DFT results

## LaGa6 in P4/nbm, r²SCAN geometry
PBEsol + Boltzmann transport with a constant mean free path results
remark: the same calculation in r2SCAN missed its lab check; so anisotropic that a polycrystal's value can lie far from the mean
apparent charge-carrier density from the modulus of the mean Hall constant at 295 K: 0.747 ×10²² cm⁻³
Hall mobility at 295 K divided by the mean free path in nm: 3.10 cm² V⁻¹ s⁻¹

## HfO2-on-SiO2 dielectric stack on the (110) surface of silicon, Si atom (bonded to 1 H at 1.50 Å and 3 Si at 2.37 to 2.38 Å; 5.0 Å from the defect's centre; 0.6 Å into the Si from the Si/SiO2 interface at the channel's lower face) at interstitial H (charge +1; 1.5 Å into the amorphous SiO2 from the SiO2/HfO2 interface nearest the channel's lower face) in a stack
r2SCAN ΔSCF on HSE06 geometries results
remark: atoms' shifts narrowly missed their lab check; one small model of the interface; the frozen core made Si's shifts 12% too large in test molecules
defect-induced shift in the Si 2p binding energy of the same atom: 0.18 eV

## single gas-phase pair of neutral Ca and V atoms, lowest state identified, spin-unrestricted SCF
scalar-relativistic CCSD(T) results
remark: unlike r2SCAN's
excess of α over β electrons at an interatomic distance of 1.3 Å: 1

## otherwise H-covered 4H-SiC(000-1), reaction SiH2Cl2(g) → SiHCl2* + H* (dissociative adsorption) at two neighbouring top atoms (bare C and bare C), 0.98 nm² cell
r2SCAN+rVV10 results
remark: not checked against measurements
adsorption energy prior to reaction, negative for binding: -0.38 eV
ΔE_rxn from the separated reactants to the product: -4.46 eV

## gas-phase dissociative ionization e⁻ + LaCl3(NCMe) → LaCl3 + MeCN⁺ + 2 e⁻, NCMe: acetonitrile
PBE0-D3(BJ)//ωB97X-D3(BJ) results
remark: not checked against measurements
thermodynamic energy threshold E_thr at 0 K: 12.92 eV

## Mo(110), with half a layer of O in threefold hollows (2×1), N atom (in C8H24N4Ta; bonded to 2 C and Ta, and to Mo of the surface) of reacted Ta(NMe2)5 (split into C8H24N4Ta (on Mo and O) and C2H6N (on Mo)), coverage 0.89 per nm²
PBEsol ΔSCF on r2SCAN+rVV10 geometries results
remark: not checked against measurements; other products may be lower
N 1s core-level shift (CLS) referenced to the average of the distinct N sites bonded to 2 C and Ta in a free Ta(NMe2)5 molecule, with the adsorbate-free substrate's work function added: 0.98 eV

## surface step IrCl* + H* → Ir* + HCl* on an Ir(111) surface
harmonic transition-state theory on r2SCAN+rVV10//rev-vdW-DF2 results
remark: the same calculation in rev-vdW-DF2 missed its lab check on barriers; only an estimate, as no saddle converged
log10 of the forward rate constant in s⁻¹ at 200 °C, per site at unit coverages: -10.7
log10 of the forward rate constant in s⁻¹ at 300 °C, per site at unit coverages: -6.5
log10 of the forward rate constant in s⁻¹ at 400 °C, per site at unit coverages: -3.5
lg(k_rev/s⁻¹) at 300 °C, site-normalised, unit coverages: 11.8

## an isolated pair of neutral He and Pt atoms, lowest electronic state found, relative to the separate atoms
scalar-relativistic Hartree-Fock results
remark: not checked against measurements; lacks spin-orbit coupling, which matters here
interatomic potential energy U(r) at r = 2 Å: 0.510 eV
interatomic potential energy U(r) at r = 2.2 Å: 0.328 eV
interatomic potential energy U(r) at r = 2.4 Å: 0.214 eV
interatomic potential energy U(r) at r = 2.6 Å: 0.139 eV

## gas-phase reaction Al(N(CH3)2)2(MeCp) → Al(MeCp) + CH3N(CH3)N(CH3)CH3
RPBE//PBE0-D3(BJ) results
remark: not checked against measurements
reaction enthalpy at 298 K: 208.2 kJ mol⁻¹

## α-AlF3(01-12) with an added AlF3 monomer, reaction AlCl2* + F* + SiCl4(g) → AlCl3* + SiFCl3(g) at the added Al atom (originally bonded to 5 F), 1.92 nm² supercell
HSE06-D3(BJ)//r2SCAN+rVV10 results
remark: not checked against measurements; a state may be metastable
ΔE_rxn for the ligand-uptake step: -0.07 eV

## alpha-quartz silica in P3221, complex of C on the Si site and Hf on the Si site, charge 0, atom: C with 4 O at 1.36 to 1.41 Å, part of the defect
HSE06 ΔSCF on r2SCAN geometries results
remark: such values missed their lab check
C 1s core-level binding energy shift relative to substitutional C on the Si site in charge state 0: -0.56 eV

## low-density a-InGaZnO4 model with ρ = 4.75 g·cm⁻³, Ga atom (neighbours O at 1.85, 1.90, 2.03 and 2.18 Å; H at 1.55 Å; nearest metal In at 2.87 Å; 1.55 Å from the defect) at interstitial H (charge -1; as H on metal; nearest metals Ga at 1.6 Å, In at 2.6 Å, Zn at 2.7 Å, In at 3.4 Å and Ga at 3.6 Å)
HSE06 ΔSCF on r2SCAN geometries results
remark: not checked against measurements; a learned potential made the glass; usually not the lowest form at this charge; without the cell's charged background, about 0.2 eV higher per unit of positive charge
Ga 2p BE shift vs. mean Ga BE of the defect-free film: -0.06 eV

## bare cubic TaN(100), distorted, surface Ta atom (bonded to H and 4 N, and to Si of the adsorbate; 0.5 Å below the adsorbate-free surface's top heavy atom; one of 2 alike) beside reacted trisilylamine (split into SiH2 (on N and Ta), 3 × H (on Ta) and H4NSi2 (on N and Ta)), coverage 0.65 per nm²
PBEsol ΔSCF on r2SCAN+rVV10 geometries results
remark: its lab check passed, but had no case like this; the thin slab distorts; the surface is metastable, as it has a lower form; the slab is probably too thin, so it may be 0.4 eV off; its calibration, in a metal, may not carry over; other products may be lower
Ta 4f7/2 core-level binding energy (CLBE, Fermi-level reference, aligned to one measured peak): 23.06 eV

## aluminum-doped Hf0.5Zr0.5O2 in the polar Pca2_1 phase, Al on 12.5% of cation sites with compensating V_O on 3.12% of O sites, (111)-oriented film at 0% biaxial strain, single Hf14Zr14Al4O62 special quasirandom structure
PBEsol results
remark: not checked against measurements; a more distorted form of the stress-free polar phase is lower; linear only in small fields
tr(ε^S)/3 (static, relative): 30.8
εzz^S (static, z along the film normal): 27.4
clamped static relative permittivity along a (long axis): 22.1
εb at fixed strain (static): 29.2
static dielectric constant along the polar c axis at fixed strain: 41.2

## reaction OH* → H* + O* on Sc/Si-terminated ScSi(010) (axes c < a < b)
harmonic transition-state theory on r2SCAN+rVV10//rev-vdW-DF2 results
remark: the same calculation in rev-vdW-DF2 missed its lab check on barriers; the program warned about an electronic state
log₁₀ of the forward rate constant kf (s⁻¹) at 200 °C: 0.8
log₁₀ of the forward rate constant kf (s⁻¹) at 300 °C: 3.0
log₁₀ of the forward rate constant kf (s⁻¹) at 400 °C: 4.5
lg(k_rev/s⁻¹) at 300 °C, site-normalised, unit coverages: 1.4

## gas-phase dissociative electron attachment e⁻ + ZnEtF → ZnF⁻ + C2H5
CCSD(T)//ωB97X-D3(BJ) results
remark: not checked against measurements
thermodynamic energy threshold E_thr at 0 K: 1.19 eV